Simulation summary

DFT-r2SCAN gives S on N's site next to Zn on Ga's site in wurtzite GaN (P63mc) (charge 0) a Bader charge of N (one atom 2.4 Å from the defect's centre) of -1.60 e, a Bader charge of N (mean over 2 atoms 2.5 Å from the defect's centre) of -1.60 e, a Bader charge of Ga (mean over 3 atoms 2.8 Å from the defect's centre) of 1.55 e, a Bader charge of Ga (mean over 4 atoms 3.3 Å from the defect's centre) of 1.62 e, a Bader charge of Ga (mean over 2 atoms 3.7 Å from the defect's centre) of 1.62 e and a Bader charge of Ga (mean over 2 atoms 3.9 Å from the defect's centre) of 1.61 e.